When the W-Mo-Pt-Al compound WMoPt₃Al₇ (space group P312) is calculated with GGA-PBE, the density of states within about 0.4 eV of the Fermi level is 0.444 states/eV per atom.
When the Pt-In-Al compound PtInAl (space group I4̄m2) (+3.6% biaxial strain in the (001) plane) is calculated with GGA-PBE, the density of states within about 0.4 eV of the Fermi level is 0.391 states/eV per atom.